Relaxed structures from a DFT study of Si3H8 adsorbed on Ni/Si-terminated NiSi(111) precovered with 1.7 CH2CHCH2 per nm²

They can include metastable forms and reference structures, such as a clean host or a free molecule. Learned potentials proposed many of the starting structures, and made any amorphous part.

A slab (C6H18Ni42Si51), relaxed in rev-vdW-DF2 with the first 51 atoms held:
117
Lattice="12.2077 0 0 -3.6401 9.4845 0 0 0 30" pbc="T T F"
Si 10.925 0.632 6
Si 5.643 3.794 6
Si 0.36 6.955 6
Ni 10.224 2.833 6.214
Ni 4.942 5.995 6.214
Ni -0.341 9.156 6.214
Si 5.426 0.475 6.349
Si 0.144 3.637 6.349
Si 7.069 6.798 6.349
Si 1.746 1.488 6.425
Si 8.671 4.65 6.425
Si 3.389 7.811 6.425
Ni 3.874 2.291 6.56
Ni -1.409 5.453 6.56
Ni 5.516 8.614 6.56
Si 8.455 1.331 6.774
Si 3.172 4.492 6.774
Si -2.11 7.654 6.774
Ni 6.365 2.25 7.511
Ni 1.083 5.412 7.511
Ni 8.008 8.573 7.511
Ni -0.119 1.743 7.78
Ni 6.806 4.905 7.78
Ni 1.523 8.066 7.78
Si 9.998 2.662 8.517
Si 4.716 5.824 8.517
Si -0.567 8.985 8.517
Ni 2.372 1.702 8.731
Ni 9.297 4.863 8.731
Ni 4.015 8.025 8.731
Si 6.102 0.357 8.942
Si 4.499 2.505 8.866
Si 0.82 3.518 8.942
Si -0.783 5.667 8.866
Si 7.745 6.68 8.942
Si 6.142 8.828 8.866
Ni 8.229 1.16 9.077
Ni 2.947 4.321 9.077
Ni -2.336 7.483 9.077
Si 0.603 0.2 9.291
Si 7.528 3.361 9.291
Si 2.246 6.522 9.291
Ni 10.721 1.119 10.028
Ni 5.438 4.28 10.028
Ni 0.156 7.441 10.028
Ni 4.236 0.612 10.296
Ni -1.046 3.773 10.296
Ni 5.879 6.934 10.296
Si 2.147 1.531 11.033
Si 9.072 4.692 11.033
Si 3.789 7.854 11.033
Ni 6.724 0.582 11.221
Ni 8.367 6.886 11.232
Ni 1.448 3.746 11.267
Si 8.853 1.337 11.422
Si 3.598 4.507 11.428
Si -0.109 5.547 11.425
Si -1.71 7.663 11.428
Si 5.197 2.372 11.499
Si 6.83 8.687 11.485
Ni 0.419 0.009 11.572
Ni 7.332 3.173 11.59
Ni 2.041 6.327 11.575
Si -0.29 2.237 11.71
Si 1.379 8.562 11.729
Si 6.597 5.393 11.78
Ni 9.725 3.097 12.596
Ni 4.492 6.31 12.55
Ni -0.778 9.413 12.581
Ni 3.299 2.589 12.849
Ni -1.982 5.756 12.825
Ni 4.95 8.951 12.861
Si 6.57 0.339 13.638
Ni 0.476 5.581 13.635
Si 8.212 6.567 13.623
Ni 5.794 2.566 13.733
Si 1.236 3.36 13.65
Ni 7.533 8.857 13.691
Ni -0.539 1.888 13.838
Ni 1.258 8.124 13.862
Si 1.091 0.407 14.036
Si 7.927 3.577 14.044
Si 4.225 4.37 14.025
Ni 6.345 5.148 13.967
Si 2.59 6.27 13.963
Si -0.913 7.418 14.029
Si 9.586 1.096 14.103
Si 4.197 0.913 14.247
Si 5.901 7.353 14.215
Si -1.186 4.101 14.262
C 1.951 0.046 15.765
C 8.966 1.703 15.83
C 8.79 3.228 15.78
C -1.531 8.001 15.769
C 3.283 0.797 15.935
C 10.106 4.005 15.948
H -2.491 7.516 16.007
H 8.016 1.209 16.083
H 3.101 1.838 16.253
H 9.897 5.044 16.251
H 1.24 0.365 16.549
H 8.063 3.56 16.544
H -0.788 7.672 16.519
H 9.718 1.404 16.584
H 3.911 0.317 16.706
H 10.737 3.552 16.734
H 5.178 5.257 17.994
H 5.856 2.98 18.447
H 8.818 5.159 18.588
Si 5.733 4.348 19.046
Si 7.842 5.118 19.718
H 7.715 6.496 20.28
H 3.079 5.099 20.692
H 8.39 4.225 20.783
Si 4.306 4.282 20.922
H 3.896 2.881 21.232
H 5.015 4.836 22.114

A slab (C6H10Ni42Si48), relaxed in rev-vdW-DF2 with the first 51 atoms held:
106
Lattice="12.2077 0 0 -3.6401 9.4845 0 0 0 27.5" pbc="T T F"
Si 10.925 0.632 6
Si 5.643 3.794 6
Si 0.36 6.955 6
Ni 10.224 2.833 6.214
Ni 4.942 5.995 6.214
Ni -0.341 9.156 6.214
Si 5.426 0.475 6.349
Si 0.144 3.637 6.349
Si 7.069 6.798 6.349
Si 1.746 1.488 6.425
Si 8.671 4.65 6.425
Si 3.389 7.811 6.425
Ni 3.874 2.291 6.56
Ni -1.409 5.453 6.56
Ni 5.516 8.614 6.56
Si 8.455 1.331 6.774
Si 3.172 4.492 6.774
Si -2.11 7.654 6.774
Ni 6.365 2.25 7.511
Ni 1.083 5.412 7.511
Ni 8.008 8.573 7.511
Ni -0.119 1.743 7.78
Ni 6.806 4.905 7.78
Ni 1.523 8.066 7.78
Si 9.998 2.662 8.517
Si 4.716 5.824 8.517
Si -0.567 8.985 8.517
Ni 2.372 1.702 8.731
Ni 9.297 4.863 8.731
Ni 4.015 8.025 8.731
Si 6.102 0.357 8.942
Si 4.499 2.505 8.866
Si 0.82 3.518 8.942
Si -0.783 5.667 8.866
Si 7.745 6.68 8.942
Si 6.142 8.828 8.866
Ni 8.229 1.16 9.077
Ni 2.947 4.321 9.077
Ni -2.336 7.483 9.077
Si 0.603 0.2 9.291
Si 7.528 3.361 9.291
Si 2.246 6.522 9.291
Ni 10.721 1.119 10.028
Ni 5.438 4.28 10.028
Ni 0.156 7.441 10.028
Ni 4.236 0.612 10.296
Ni -1.046 3.773 10.296
Ni 5.879 6.934 10.296
Si 2.147 1.531 11.033
Si 9.072 4.692 11.033
Si 3.789 7.854 11.033
Ni 6.723 0.561 11.232
Ni 1.44 3.743 11.23
Ni 8.372 6.904 11.265
Si 8.853 1.337 11.429
Si 3.569 4.499 11.426
Si -1.688 7.666 11.426
Si 6.817 8.707 11.427
Si 5.19 2.369 11.48
Si -0.084 5.536 11.496
Ni 0.398 0.004 11.579
Ni 7.343 3.176 11.573
Ni 2.045 6.343 11.595
Si -0.266 2.235 11.729
Si 6.634 5.396 11.712
Si 1.313 8.558 11.777
Ni 9.78 3.084 12.581
Ni 4.44 6.257 12.595
Ni -0.798 9.467 12.552
Ni -1.986 5.745 12.837
Ni 4.942 8.914 12.819
Ni 3.31 2.621 12.856
Si 6.572 0.238 13.624
Si 1.279 3.482 13.643
Si 8.162 6.522 13.649
Ni 7.401 8.741 13.635
Ni 5.882 2.523 13.686
Ni 0.506 5.713 13.73
Ni 6.388 5.044 13.84
Ni -0.396 1.795 13.862
Si 9.644 1.088 14.03
Si 8.003 3.548 14.031
Si 2.641 6.729 14.044
Si -1.066 7.52 14.022
Ni 1.055 8.289 13.956
Si -2.696 9.435 13.961
Si 4.308 4.253 14.103
Si 4.257 1.007 14.199
Si -1.097 4.067 14.237
Si 5.74 7.255 14.254
C 9.04 1.672 15.773
C 8.867 3.2 15.759
C 3.684 4.859 15.828
C 3.508 6.384 15.779
C 10.192 3.964 15.924
C 4.825 7.162 15.943
H 8.086 1.18 16.02
H 2.732 4.365 16.075
H 10.001 5.008 16.227
H 4.62 8.201 16.249
H 9.792 1.354 16.519
H 8.154 3.518 16.541
H 2.781 6.718 16.541
H 4.431 4.559 16.585
H 10.823 3.5 16.702
H 5.461 6.706 16.722
